Calculated properties

Calculations on SrMgPF (P4/nmm) with DFT (LDA) yield an electron band mass of 0.42 m0.
With HLE17, we obtain for C₂₈H₂₂O₂S₄ (P2₁/c) (at a pressure of 2 GPa) an electron band mass of 2.52 m0.